Calculations on ScRu3Ge (P21/m) with r²SCAN yield a formation energy per atom of -0.32 eV atom⁻¹.

Calculations on MgZn4Te5 (R3m, rhombohedral) with HSE06+D3 yield a formation energy per atom of -0.60 eV atom⁻¹.

Calculations on CuCl2 (copper dichloride) (I41/a, tetragonal) with r2SCAN+U yield an altermagnetic (AM) stabilisation energy ΔE = min(E_non-AM) − min(EAM) of -8.2 meV per magnetic atom.

Calculations on V2N (P-3m1) with r²SCAN yield an atomic volume of 10.4 Å3/atom.

Calculations on Ca4O3 (P4/mmm, tetragonal) with r²SCAN yield a formation energy per atom of -2.73 eV atom⁻¹.

Calculations on Ac4Fe4NiGe7 (Cm, monoclinic) (double counting: fixed, bands: r2scan, kelvin: 600) with r2SCAN+DMFT at 600 K with a fixed double counting, paramagnetic yield a gap in the paramagnetic DMFT spectral function of 0.0 eV, a largest long-lived local moment along one axis in paramagnetic DMFT of 1.46 μB and a largest instantaneous local magnetic moment along one axis from DMFT of 2.23 μB.

With r²SCAN, we obtain for Cu20Be6Si (Fm-3m, cubic) a density ρ of 7.69 g/cc, an energy relative to competing phases of 63 meV atom⁻¹, an E_coh per atom of 3.90 eV atom⁻¹ and a density of states at the Fermi level of 0.24 per eV per atom.

Calculations on Ru3As2 (Pm) with r2SCAN+rVV10 yield a net magnetic moment μ of 0.00 μB/atom.

Calculations on Y2HfFe6Ru3B6 (R-3m, rhombohedral) with r²SCAN yield a net magnetic moment μ of 0.63 μB/atom.

Calculations on YFeAsO6 (P312, trigonal) with r2SCAN+U+rVV10 yield a net magnetic moment μ of 0.00 μB/atom.

Calculations on NiScAlS4 (P2/c) with r2SCAN+rVV10 yield an atomic volume of 17.7 Å3/atom.

With r2SCAN+rVV10, we obtain for ScPS4 (scandium thiophosphate) (Pnna, orthorhombic) a formation energy per atom of -1.06 eV atom⁻¹.

Calculations on the (100) surface plane of CaZn3Fe8O16 (C2, monoclinic) with r2SCAN+U (remark: may be polar) yield a surface energy per unit area of 1.17 J/m2.

With r2SCAN+rVV10, we obtain for MoAu3P2 (Cm) a density ρ of 12.83 g/cc, an energy relative to competing phases of 41 meV atom⁻¹, an E_coh per atom of 4.34 eV atom⁻¹ and a density of states at the Fermi level of 0.24 per eV per atom.

With r²SCAN, we obtain for Al2GeO5 (Cmcm, orthorhombic) a formation energy per atom of -2.70 eV atom⁻¹.

With r²SCAN, we obtain for Ba2CaRuSb3 (P1, triclinic) a density ρ of 5.61 g/cc, an energy relative to competing phases of 79 meV atom⁻¹, an E_coh per atom of 3.82 eV atom⁻¹ and a density of states at the Fermi level of 0.22 per eV per atom.